r²SCAN+rVV10 gives HgInSI (space group No. 156) an effective hole mass parallel to the ab plane of 2.5 m0 and a hole effective mass along [001] of 0.28 m0.

r²SCAN+rVV10 gives the lithium yttrium uranium selenide Li2Y2USe6 (space group C2/m) a separation of the two highest valence bands in the VBM spin channel of 0.01 eV.

r²SCAN+U shifted to the HSE06 gap predicts that lithium nickelate (space group No. 14) has a static index of refraction (electronic only) of 2.42, a clamped-ion dielectric permittivity ε(∞) of 5.85, a refractive index n (λ = 589 nm) of 2.69, a long-wavelength birefringence of 0.330, a refractive-index anisotropy at 589 nm of 0.410 and a direct absorption onset at α = 1 μm⁻¹ of 2.62 eV.

r2SCAN meta-GGA predicts that diyttrium carbide (space group No. 63) has a log-log slope of magnetic moment versus volume of -0.17 and a B of 56.1 GPa.

r²SCAN+U predicts that FrNiCoF6 (space group Imma) has an absolute value of the spin moment μ$_S$ at the Ni site (SOC included) of 1.71 μB, an absolute value of the spin moment μ$_S$ at the Co site (SOC included) of 3.13 μB and a total spin mag. moment incl. SO coupling of 2.00 μB per formula unit.

r²SCAN+U predicts that cubic BaVO$_3$ has a volume-normalised absorption cross-section of a small spherical particle in water over 400–700 nm of 9.6 μm²/μm³ and a volume-normalised absorption cross-section of a small spherical particle in water over 700–1350 nm of 17 μm²/μm³.

r2SCAN meta-GGA gives La5RuGe2 (space group Pbam) a Ge quadrupolar coupling magnitude of 15.9 MHz and a highest-frequency Ge NQR line of 2.64 MHz.

r2SCAN meta-GGA predicts that Pd$_3$Se$_4$ (space group No. 227) has a Pd 4d projected DOS at the Fermi level (states/eV per Pd atom) of 0.38 and a Se 4p projected DOS at the Fermi level (states/eV per Se atom) of 0.45.